vdW-DF2 run on trigonal BaOsCoO₆ in P312 finished: computed widest gap near the Fermi level = 0.304 eV, computed gap between filled and empty levels = 0.304 eV